Simulation summary

With r²SCAN on HSE06 geometries, we obtain for Sn on P's site in zinc-blende GaP [F-43m] (charge 0, spin 1/2, about C1 symmetry, nucleus: P with 4 Ga at 2.33 to 2.37 Å, 3.97 Å from the atom with the most spin) (remark: the isotropic part lacks core polarization) an isotropic ³¹P hyperfine coupling a of 31.4 MHz and an axial ³¹P hyperfine coupling b (A∥ = a + 2b) of 13.2 MHz.